First-principles data

rVV10 predicts that a substitutional Sb impurity at the As site (SbAs) (6-fold site) in monoclinic As2SSe2 (C2/m, No. 12) (site fraction 1/12) has a substitution energy of -0.2 eV.

WC gives a substitutional Te impurity at the I site (TeI) in hexagonal SrHOI (P63mc, No. 186) (site fraction 1/8) (remark: doubtful: it includes the strain energy of another functional's geometry) a substitution energy of 2.4 eV.

r2SCAN+D3(BJ)-ATM gives a substitutional Bi impurity at the Y site (BiY) in fergusonite yttrium tantalate (C2/c, No. 15) (site fraction 1/8) a substitution energy of 7.2 eV.

MACE-MPA-0 (machine-learned potential) gives a substitutional P impurity at the Te site (PTe) (next to 1 Cd and 3 Hg) in rhombohedral Cd3HgS2Te2 (R3m, No. 160) (site fraction 1/8) a substitution energy of 0.7 eV.

PET-OMat-S (machine-learned potential) predicts that a substitutional Si impurity at the Sb site (Si_Sb) in tetragonal TiV5Sb2 (P-4m2, No. 115) (site fraction 1/8) has a substitution energy of -0.8 eV.

GGA-PBEsol gives a substitutional Pb impurity at the Ag site (PbAg) in orthorhombic La4Pt3Ag (Pmm2, No. 25) (site fraction 1/4) a substitution energy of -0.3 eV.

GGA-PBEsol gives a substitutional Cd impurity at the Mg site (CdMg) (next to 4 Pt and 4 Rh) in trigonal Mg3RhPt2 (P-3m1, No. 164) (site fraction 1/24) a substitution energy of 0.9 eV.

GGA-PBEsol predicts that a substitutional Hf impurity at the Zr site (HfZr) in tetragonal ZrAgIn2 (P4/mmm, No. 123) (site fraction 1/8) (remark: doubtful) has a substitution energy of 0.5 eV.

AM05 predicts that Hf substituting for Ti (next to 4 Co, 4 Mo and 6 Ti) in Ti4MoCo3 (P4/mmm) (1 in 16) (remark: doubtful: it includes the strain energy of another functional's geometry) has a substitution energy of 0.3 eV.

rev-vdW-DF2 gives Sb substituting for P (site 2 of 2) in CaP2N4 (Cc) (1 in 8) (remark: doubtful: it includes the strain energy of another functional's geometry) a substitution energy of 4.2 eV.

GGA-PBEsol predicts that a substitutional Sb impurity at the S site (SbS) in rhombohedral MgHgS2 (R-3m, No. 166) (site fraction 1/14) has a substitution energy of 2.7 eV.

MACE-MPA-0 (machine-learned potential) gives a substitutional Pb impurity at the Sb site (PbSb) in tetragonal InSbTe2 (P4/mmm, No. 123) (site fraction 1/8) a substitution energy of -0.7 eV.

r²SCAN gives Cu substituting for Co (site 1 of 3) in FeCo3B4 (Pm) (1 in 12) a substitution energy of 1.1 eV.

GGA-PBEsol predicts that a substitutional Li impurity at the Hg site (LiHg) in tetragonal mercury selenide (P42/mnm, No. 136) (site fraction 1/16) has a substitution energy of -0.8 eV.

rMS-RPBEl gives a substitutional F impurity at the N site (FN) (next to 3 Mo and 2 Zr) in hexagonal ZrMoN2 (P-6m2, No. 187) (site fraction 1/16) (remark: doubtful: it includes the strain energy of another functional's geometry) a substitution energy of -2.6 eV.

PET-OMAD-S (machine-learned potential) gives a substitutional Nb impurity at the W site (NbW) (site 3 of 3) in monoclinic TaW3S4Se4 (Pm, No. 6) (site fraction 1/6) (remark: doubtful: it includes the strain energy of another functional's geometry) a substitution energy of -1.0 eV.

GGA-PBEsol predicts that In substituting for Au in L12 AuCu3 (Pm-3m) (1 in 8) (remark: doubtful) has a substitution energy of 0.4 eV.

PET-OMAD-S (machine-learned potential) gives a substitutional Pb impurity at the Ag site (PbAg) in tetragonal Ba4AgIn (P4/mmm, No. 123) (site fraction 1/4) a substitution energy of -1.1 eV.

SevenNet-l3i5 (machine-learned potential) gives a substitutional Ge impurity at the Al site (GeAl) (10-fold site) in orthorhombic FeAl3Si2 (Pbcn, No. 60) (site fraction 1/12) a substitution energy of 0.7 eV.

HSE06+D3(BJ) gives a substitutional Bi impurity at the Te site (BiTe) (next to 1 Hg and 3 Zn) in monoclinic HgZnSTe (P2, No. 3) (site fraction 1/6) a substitution energy of 1.9 eV.

PET-OMAD-S (machine-learned potential) predicts that a substitutional Si impurity at the In site (SiIn) in cubic CaYAgIn (F-43m, No. 216) (site fraction 1/8) has a substitution energy of -0.3 eV.

GGA-PBEsol predicts that a substitutional Cd impurity at the Mn site (CdMn) (next to 4 Co and 4 Mn) in inverse Heusler Mn2CoGa (F-43m, No. 216) (site fraction 1/16) (remark: doubtful) has a substitution energy of 2.1 eV.

HSE predicts that a substitutional Mg impurity at the Cu site (MgCu) in orthorhombic copper indium telluride (Pmn21, No. 31) (site fraction 1/8) (remark: doubtful) has a substitution energy of -0.6 eV.

r²SCAN predicts that W substituting for Hf (4-fold site) in Hf3NbCN2 (I4mm) (1 in 15) has a substitution energy of 1.8 eV.

r²SCAN gives a substitutional In impurity at the Sb site (InSb) in tetragonal Sr4SbP2 (I-42d, No. 122) (site fraction 1/4) a substitution energy of 1.0 eV.

PET-OMat-S (machine-learned potential) gives Ni substituting for Rh in A15 Cr3Rh (Pm-3n) (1 in 8) a substitution energy of 0.2 eV.

GGA-PBEsol gives Al substituting for Cd in cubic perovskite CsCdF3 (Pm-3m) (1 in 7) a substitution energy of -3.4 eV.

rVV10 gives a substitutional Zn impurity at the N site (ZnN) in cubic platinum pernitride (Pa-3, No. 205) (site fraction 1/16) (remark: doubtful: it includes the strain energy of another functional's geometry) a substitution energy of 4.2 eV.

GGA-PBEsol predicts that a substitutional Sn impurity at the Bi site (SnBi) in tetragonal LaCu2BiO2Te2 (P4mm, No. 99) (site fraction 1/4) has a substitution energy of -0.4 eV.

PET-MAD-S 1.6 (machine-learned potential) gives a substitutional Sn impurity at the Al site (SnAl) in hexagonal Zr5AlC2 (P-6m2, No. 187) (site fraction 1/4) a substitution energy of -0.7 eV.

MACE-MPA-0 (machine-learned potential) predicts that Pb substituting for As in CdAs2 (I4122) (1 in 16) has a substitution energy of 0.8 eV.

r2SCAN+D3(BJ)-ATM gives a substitutional Hg impurity at the Cd site (HgCd) in monoclinic Cu2CdSiS2Se2 (C2, No. 5) (site fraction 1/4) (remark: doubtful: it includes the strain energy of another functional's geometry) a substitution energy of 1.0 eV.